First-principles data

DFT-PBEsol gives MgGa2HfN4 [P2/m] a harmonic mean of the directional hole effective masses of 0.672 m_e and a median optical transition energy of 6.147 eV. DFT-PBEsol predicts that Mg2Hg2S3Se [#35] has a harmonic mean of the directional hole effective masses of 0.292 m_e, a modulus of rigidity (Hill average) of 15.76 GPa, a Young's modulus (Voigt–Reuss–Hill average) of 43.20 GPa, an isotropic Poisson ratio (VRH) of 0.371 and a polycrystalline longitudinal sound velocity of 3.828 km s⁻¹. TASK predicts that Pb3Be3S2Se4 [Cm] (+0.75% uniaxial strain along [010]) has a harmonic mean of the directional hole effective masses of 0.725 m_e. mTASK predicts that ScAl2GaN4 [#65] has a harmonic mean of the directional hole effective masses of 0.579 m_e.